First-principles data

half-Heusler ZrPdSn, +2% biaxial strain parallel to (111) by GW (G₀W₀@PBEsol) → theoretical band gap 0.48 eV